Simulation summary

r2SCAN predicts that an O vacancy near the interface of SiO2 on Si0.75Ge0.25(001) strained to Si (2.0 Å into the amorphous SiO2 from interface 1, total charge 0, reaction: Si-Si + NH3 → Si-NH2 + H-Si) (remark: one path at one site in one model; an end point may not be fully relaxed; may include a change elsewhere in the stack; the path dips below its end; not checked against measurements) has a ΔE = E_final − E_initial of -0.15 eV.
HISS gives an O vacancy near the SiO2/strained-Si0.5Ge0.5(001) interface, strain set by Si (0.9 Å into the Si0.5Ge0.5 from interface 1, total charge 0, reaction: among the atoms of Si-Si + NH3, a step that breaks N-H and forms Si-H) (remark: one path at one site in one model; not checked against measurements) a ΔE = E_final − E_initial of -0.58 eV.
r2SCAN+rVV10 predicts that a regular Zr-O bond in the interfacial region of orthorhombic Hf0.5Zr0.5O2(100) on amorphous SiO2 (0.6 Å into the orthorhombic Hf0.5Zr0.5O2 from interface 1, total charge 0, reaction: Zr-O + H2O → Zr-OH + H-O) (remark: one path at one site in one model; not checked against measurements) has a ΔE = E_final − E_initial of -0.36 eV.
RPBE gives a Ga dangling bond (backed by three N) near the interface of SiO2 on the polar faces of Al0.25Ga0.75N (0.6 Å into the Al0.25Ga0.75N from interface 1, the metal face, (0001), of Al0.25Ga0.75N against SiO2, total charge 0, reaction: Ga-H + H′2 → Ga-H′ + HH′) (remark: one path at one site in one model; not checked against measurements) a ΔE = E_final − E_initial of 0.00 eV.
HSE06 gives an O vacancy near the SiO2/Si(001) interface (model 3) (0.1 Å into the amorphous SiO2 from interface 1, total charge +1, reaction: Si-H-Si → Si-Si + H on a nearby anion) (remark: one path at one site in one model; not checked against measurements) a ΔE = E_final − E_initial of 0.68 eV.
r2SCAN gives a regular germanium-germanium bond close to the Ge(001)/nitrided GeO2 interface (1.1 Å into the Ge from interface 2, total charge 0, reaction: among the atoms of Ge-Ge + NH3, a step that breaks Ge-N, Ge-Ge and N-H and forms Ge-H, Ge-H, Ge-O and Ge-N) (remark: one path at one site in one model; an end point may not be fully relaxed; the path dips below its start; not checked against measurements) a ΔE = E_final − E_initial of 0.75 eV.
HISS predicts that an AsGaIn≡As• centre near the interface of Al2O3 on As-terminated In0.5Ga0.5As(001) (1.4 Å into the In0.5Ga0.5As from interface 2, the lower As-terminated (001) face of In0.5Ga0.5As against Al2O3, total charge 0, reaction: As-F + H2O → As-OH + HF) (remark: one path at one site in one model; the bonds that change differ from those named; an end point may not be fully relaxed; the path dips below its end; the end differs between HSE06 and r2SCAN; not checked against measurements) has a ΔE = E_final − E_initial of 0.84 eV.
HISS predicts that nitrogen vacancy (V_N) in the vicinity of the Al2O3/Al0.25Ga0.75N(0001) interface (6.1 Å into the Al0.25Ga0.75N from interface 2, the N face, (000-1), of Al0.25Ga0.75N against Al2O3, total charge +1, reaction: the N vacancy + H2 → 2 H on its cations) (remark: one path at one site in one model; the H2 is bound to the site; the start is hardly a minimum; not checked against measurements) has a ΔE = E_final − E_initial of -2.02 eV.